HSEsol run on monoclinic Li2TiO3 (010) surface [C2/c, monoclinic], 12.8 Å thick layer finished: theoretical energy gap = 3.37 eV
HSE06 hybrid DFT run on NiAs-type NbS, sulfur-site nitrogen (NS), 1 in every 18 substituted finished: density of electronic states g(E) within roughly 0.4 eV on either side of the Fermi level = 0.494 states/eV per atom
r2SCAN meta-GGA run on monoclinic CoIrRu16 [C2/m, monoclinic] finished: ΔEf = 0.12 eV atom⁻¹
HSE06 hybrid DFT run on Ge5Si4C [Cm], neutral Si vacancy (site 3 of 4), 30-atom cell finished: density of electronic states g(E) within roughly 0.4 eV on either side of the Fermi level = 0.228 states/eV per atom